First-principles data

MgV3O7 in Cm by r²SCAN+U → highest magnetic moment on any atom 0.71 Bohr magnetons, net magnetization 0.00 T, energy by which FM order is favored over the best competing order -6 meV per magnetic atom
As2GeSi in No. 160, temperature: 300 by r²SCAN+D4 → LTC in the direction of easiest heat flow at 300 K from the phonon Boltzmann equation at the r2SCAN level 61.49 W/m-K, direction-averaged phonon thermal conductivity of the isotopically pure crystal at 300 K from the Boltzmann transport equation with r2SCAN 44.03 W/m-K, r2SCAN BTE 4ph share of heat-carrying phonon scattering at T = 300 K 8.0 %, phonon mean-free-path at a normalised accumulated thermal conductivity of 0.5 at 300 K (Peierls–Boltzmann equation, r²SCAN) 256.2 nm, phononic thermal conductivity κ_ph parallel to the crystallographic a axis at 300 K from the BTE at the r2SCAN level 61.49 W/m-K, r2SCAN lattice thermal conductivity κ_L in the b direction at 300 K from the phonon Boltzmann equation 61.49 W/m-K
HgO2Sr in No. 166 by r²SCAN+rVV10 → bulk modulus B_0 66 GPa
Co2Sn3Te3 in R-3, temperature: 300 by r²SCAN → LTC in the direction of easiest heat flow at 300 K from the phonon Boltzmann equation at the r2SCAN level 5.31 W/m-K, direction-averaged phonon thermal conductivity of the isotopically pure crystal at 300 K from the Boltzmann transport equation with r2SCAN 5.19 W/m-K, r2SCAN BTE 4ph share of heat-carrying phonon scattering at T = 300 K 5.0 %, phonon mean-free-path at a normalised accumulated thermal conductivity of 0.5 at 300 K (Peierls–Boltzmann equation, r²SCAN) 89.9 nm, phononic thermal conductivity κ_ph parallel to the crystallographic a axis at 300 K from the BTE at the r2SCAN level 4.93 W/m-K, r2SCAN lattice thermal conductivity κ_L in the b direction at 300 K from the phonon Boltzmann equation 4.93 W/m-K [measured: CoSn1.5Te1.5 (alloy, ternary skutterudite, rhombohedral, R-3): thermal conductivity 0.6 W/(m K) (300 K)]
vanadium dioxychloride (VO2Cl) in No. 62, (101)-oriented surface by r²SCAN+rVV10 → E_surf 0.18 J/m²
Hg2PoSe in No. 59 by r²SCAN+rVV10 → net magnetic moment μ 0.00 μB/atom
Al2FeN3 in No. 119 by r²SCAN, quasi-harmonic to first order → r2SCAN-calculated average linear thermal expansivity at T = 300 K 3.1 10⁻⁶/K, r2SCAN average linear TEC in the range 300–1000 K 4.8 10⁻⁶/K, average Grüneisen parameter at 300 K (r2SCAN) 0.71, α_V B_T (300 K, r²SCAN) 1.79 MPa/K
NiPSc in No. 62 by r²SCAN → theoretical VBM–CBM gap 0.00 eV
Ti3W2MoC6 in R-3m by r²SCAN → volumetric mass density 9.28 g/cm³, energy relative to competing phases 45 meV atom⁻¹, atomization energy per atom 7.35 eV atom⁻¹, total density of states (TDOS) at E_F 0.19 per eV per atom
CsPbO2 in C2 by r²SCAN → volume 33.3 Å³ per atom
(201)-oriented CaPb5 surface in No. 65 by r²SCAN → electron work function 3.67 eV
O3TiV in No. 148 by r²SCAN+U with independent particles and r²SCAN+U's gap, where absorption reaches 1 per μm (remark: by direct transitions alone, 0.20 eV above the indirect gap) → absorption onset (α = 1 μm⁻¹) 1.24 eV